r²SCAN run on an As vacancy near the interface of HfO2 on In-terminated InAs(001), 5.0 Å into the InAs from interface 1, the upper cation-terminated (001) face of InAs against HfO2, at a site bonded to 4 In (remark: one site in one model; one charge is only metastable; the defect moves or rebonds away from this site; not converged with the cell's size; the same calculation in HSE06 missed its lab check) finished: trap energy ET − EV for the -1/-3 transition, with respect to the InAs valence band = 0.86 eV, trap energy ET − EV for the -2/-3 transition, with respect to the InAs valence band = 0.87 eV
harmonic transition-state theory on optB88-vdW//rev-vdW-DF2 run on H2O2(ads) → OOH(ads) + H(ads) on MeCp-covered Ir(111) (1.9 MeCp/nm²), 1.61 nm² cell (remark: the same calculation in rev-vdW-DF2 missed its lab check on clean surfaces' barriers; an adsorbed state may be short-lived) finished: base-10 logarithm of the per-site reverse rate constant in s⁻¹ at 300 °C and unit coverages = 7.2
GGA-PBEsol run on H-saturated Si(100)-2×1 (two H per dimer, one on each Si), band of the C-H stretch of CH2 bonded to C and N (the 2nd highest in wavenumber of 4 such; 3 modes per cell) at the reacting site after the step Si-H* + Hf(NEt2)4 → Si-Hf(NEt2)3* + HNEt2, 1.2 nm² cell (remark: not checked against measurements; the product may have lower forms; rough, from few k-points) finished: per-cell infrared absorption intensity summed over x and y in the surface plane = 170 km/mol
r²SCAN-D4//ωB97X-D3(BJ) run on bimolecular oxidative-addition reaction between RhCl3(g) and Si2H6(g) producing Rh(SiH3)2Cl3(g) (remark: the same calculation in ωB97M-V missed its lab check on transition metals' reaction enthalpies; a ground state's spin is unsure; a species has a lower, rearranged form; an atom bridges the metal and another atom in the product; a species is a high-lying triplet, not what would really form) finished: enthalpy of reaction at 298 K = -131.2 kJ mol⁻¹
GGA-PBEsol run on clean (0001) face of α-phase Al2O3, band of the antisymmetric C-H stretch of CH3 bonded to N (the lower in wavenumber of 2 such; 2 modes per cell) at the reacting site after the step SiMe2(NMe2)2 → SiMe2(NMe2)* + NMe2*, 1.4 nm² cell (remark: such values missed their lab check in r2SCAN+rVV10; other bonds also changed, which the equation doesn't show; the product may have lower forms) finished: ω_harm (intensity-weighted mean) = 3010 cm^-1
GGA-PBEsol run on Mg at the Ru(0001)/TiN(111) coincidence interface with N-terminated TiN, one solute atom per 1.01 nm², matched at 16:13 surface cells, rotated by 13.9°, TiN strained by 0.3% and 0.3% (remark: not checked against measurements; an idealized interface, with no sites tried inside the TiN) finished: minimum segregation energy over all sites, relative to a substitutional site in bulk Ru (negative if bound) = -2.17 eV
rev-vdW-DF2 run on outward diffusion of O at the Cu(111) surface, the most weakly bound atom of an adsorbed layer of 9.9 O atoms/nm² (5 per cell), with the others left on the surface, from its most stable site up to 2.15 Å deep to that on the surface (remark: not checked against measurements; the layer reconstructs the surface, and other reconstructions may be lower; a host atom moved far off its site; metastable, as a structure with a displaced host atom lies lower; a whole plane shifted sideways, so it may depend on the slab's size; the highest saddle was missed, so the barrier is only a lower bound; the saddle leads to a state with a displaced host atom) finished: pre-exp. factor (300 °C) = 3e+12 s⁻¹
r²SCAN with a full core hole run on amorphous Ga2O3, O atom (neighbours Ga at 1.88 Å (which has 4 O), Ga at 1.93 Å (4 O), Ga at 1.94 Å (5 O); 2.36 Å from the defect) at an O vacancy (charge 0; the missing O was bonded to 3 Ga; nearest metals Ga at 1.5 Å, Ga at 1.6 Å, Ga at 2.1 Å, Ga at 3.2 Å and Ga at 3.4 Å) (remark: such values missed their lab check; a learned potential made the glass) finished: ΔE_onset (O K-edge XAS, relative to the same atom without the defect) = -0.51 eV, O K-edge absorption centroid shift relative to the same atom without the defect = -0.06 eV
rev-vdW-DF2 run on dissociation of adsorbed Rh(cyclo[CCHCHCHCH])(CH2CHCHCH2) into Rh(CH2CHCHCH2)* and cyclo[CCHCHCHCH]* on Rh(100) (remark: this method missed its lab check; an adsorbate's ring lies on the surface, and has nearly left its metal) finished: forward barrier Ea,fwd, referenced to the adsorbed reactant = 0.82 eV
r²SCAN run on germanium (space group Fd-3m), interstitial Li at the full screw dislocation core, Burgers vector 1/2⟨110⟩, line along ⟨110⟩, core structure: glide set, reconstructed with a double period, one defect per 16.1 Å of line finished: shortest interatomic distance from Li in the bulk crystal (charge state +1) = 2.54 Å, Löwdin charge of Li in the bulk, charge state +1 = 0.75 e
HSE06 ΔSCF on r²SCAN+rVV10 geometries run on hydroxylated (-111) surface of monoclinic HfO2 with 2.3 terminal and 2.3 bridging OH groups per nm², surface Hf atom (bonded to 6 O, and to O of the adsorbate; 1.8 Å below the adsorbate-free surface's top heavy atom; one of 3 alike) beside intact adsorbed Ti(OMe)4, coverage 0.76 per nm² (remark: its lab check passed, but had no case like this; a bond of the surface opens; less sure for a transition metal in a compound) finished: binding energy offset of the hafnium 4f7/2 photoemission peak from the substrate's own peak = 0.21 eV
r²SCAN-D4//ωB97X-D3(BJ) run on the reactant complex of the gas-phase protolysis Zr(OH)2Cl2 + H2O → Zr(OH)3Cl + HCl, singlet (remark: not checked against measurements) finished: enthalpy relative to the separated reactants at 298 K = -61.6 kJ mol⁻¹
optB86b-vdW run on a bilayer of GaSe-type In2SeTe (Se-In-In-Te from the bottom) on GaSe-type In2SeTe (Te-In-In-Se from the bottom) sliding from AbbA BaaB to AbbA CbbC stacking, sites lettered from the bottom, anions in capitals (remark: not checked against measurements; sensitive to the choice of valence shells) finished: interlayer binding energy (in AbbA CbbC stacking) = 19.53 meV/Å², sliding energy barrier out of the AbbA CbbC stacking = 35.97 meV per unit cell, sliding barrier per area (out of AbbA CbbC stacking) = 2.390 meV/Å², per-cell sliding energy barrier out of AbbA BaaB stacking = 18.16 meV per unit cell, peak interlayer shear stress (out of AbbA CbbC stacking) = 485 MPa
r²SCAN+rVV10 run on (10-10)-oriented GaN functionalized with a single NH2 at every surface Ga site and a single H at every surface N site, reaction NH2* + H2O2 → OOH* + NH3 (surface group's replacement), 0.99 nm² cell finished: final length of the Ga-O bond formed in the reaction = 1.88 Å, final length of the H-N bond formed in the reaction = 1.02 Å
ωB97M-V/SMD//B3LYP-D4 run on the second intermediate in the aqueous cleavage of the Si-O bond of Si(OH)2F-OH by HF2⁻ with NH4⁺, 3 further explicit waters, etchant at 1 mol/L, its parts already together, associative path; at this point: adduct finished: Wiberg bond index (WBI) for the Si-O bond to the departing group = 0.44, q_IAO(central Si) = 1.98 e, IAO partial charge of the leaving oxygen atom = -0.74 e
HSE06+D3(BJ) run on Mo replacing Al near the interface of amorphous Al2O3 on a single MoS2 layer, 2.0 Å into the amorphous Al2O3 from interface 1, at a site bonded to 4 O, Fermi level at the VBM of monolayer MoS2, against bcc Mo and fcc Al (remark: one site in one model; includes a wider rearrangement of the stack; the defect moves or rebonds away from this site; a hybrid's energy for a metal is a doubtful reference; not checked against measurements) finished: defect formation energy in charge state +2 = 0.66 eV
rev-vdW-DF2 run on reaction Al(CH3)2Cl* → Al(CH3)Cl* + CH3* on Al-terminated γ-TiAl(110) precovered with 7.3 Br per nm², 1.37 nm² cell (remark: this method missed its lab check on clean surfaces' barriers; the layer has a lower arrangement that the search missed; the barrier may be too high, as the path starts above the reactants' lowest state; the surface itself rearranges; may include a further rebuilding of the surface; it binds differently on the clean surface) finished: ETS(covered) − ETS(clean), both relative to the gas phase = 0.88 eV
r²SCAN+rVV10 run on orthorhombic antipolar HfO2 (space group No. 61, Pbca) containing scandium on 9.38% and vanadium on 9.38% of its cation sites, stress-free, one quasi-random Hf26Sc3V3O64 cell (remark: not checked against measurements) finished: energy relative to the polar orthorhombic Pca2_1 phase = 5.8 meV per formula unit
r²SCAN ΔSCF run on amorphous In-Ga-Zn oxide (In:Ga:Zn = 1:1:4), O atom (neighbours Zn at 1.84 Å (which has 3 O), Zn at 1.96 Å (5 O), In at 2.13 Å (5 O)), defect-free, quenched sample 5 (remark: not checked against measurements; a learned potential made the glass) finished: ΔBE(O 1s) relative to the O mean in the defect-free film = -0.22 eV
optB86b-vdW on r²SCAN geometries run on ZrSi2 (space group Cmcm), Mg migration by the vacancy mechanism, on Si's site, paired with a vacancy of Si, axes c < a < b (remark: not checked against measurements) finished: solute–vacancy binding energy (positive = attractive) = -0.13 eV
r²SCAN+rVV10 run on perovskite (SrZrO3)_8 cell with 1 H inserted interstitially and Ga occupying 1 of the Zr positions, lowest arrangement found, stress-free, space group P1 (remark: not checked against measurements) finished: fractional contribution of oxygen to the valence band edge = 0.95, Zr character of the CBM = 0.86, O character of the CBM = 0.07, Sr character of the CBM = 0.07
rev-vdW-DF2 run on Hf(NH2)Br2/HfN(100) with mixed Hf/N termination (remark: this method missed its lab check) finished: energy of formation from Hf(s), HBr(g), NH3(g) and H2(g) = -5.95 eV
RPBE//rev-vdW-DF2 run on RuCl2(CO)3 adsorbed on Ru(0001) precovered with 23.6 B per nm², 1.02 nm² cell (remark: the same calculation in rev-vdW-DF2 missed its lab check on clean surfaces; the surface itself rearranges; an adsorbed state may be short-lived; it may split as it lands; the layer has a lower arrangement that the search missed; the search may have missed a lower arrangement of the layer) finished: change in adsorption energy relative to the clean surface (positive = weaker binding) = 1.51 eV
GGA-PBEsol run on α-cristobalite SiO2(101) with 4.9 single silanols per nm², band of the O-H stretch of hydrogen-bonded OH bonded to Si (the higher in wavenumber of 2 such; one mode per cell) at the reacting site after the step O-SiMe3* + SiH(NMe2)3 → O-SiH(NMe2)2* + SiMe3(NMe2) (earlier: SiMe3(NMe2) binds at O-H and loses NMe2 as HNMe2), 1.6 nm² cell (remark: the product may have lower forms) finished: bond length averaged over the stretching bonds = 0.999 Å